First-principles data

1. Cl-terminated Si(001)-(2×1), band of the Ge-Si stretch of Si bonded to three Cl and Ge (mixed with the skeletal bend at Si bonded to three Cl and Ge; symmetric Si-Cl stretch of Cl bonded to Si; one mode per cell) at the reacting site after the step SiCl2(g) + Cl* → SiCl3* (at a surface Ge atom next to Si), 2.4 nm² surface cell: rev-vdW-DF2 (remark: the product may have lower forms) harmonic normal-mode frequency 310 cm⁻¹
2. (101) surface of α-cristobalite SiO₂ with 4.9 Q³ silanols/nm², band of the O-H stretch of OH bonded to Hf (the 3rd highest in wavenumber of 3 such; one mode per cell) at the reacting site before the step Hf-O-H* + ZrCl4 → Hf-O-ZrCl3* + HCl (earlier: HfCl4 binds at O-H and loses Cl as HCl, then H2O replaces the grafted group's Cl with OH, releasing HCl (three times)), 1.6 nm² surface cell: rev-vdW-DF2 (remark: such values missed their lab check in r2SCAN+rVV10) harmonic normal-mode frequency 3683 cm⁻¹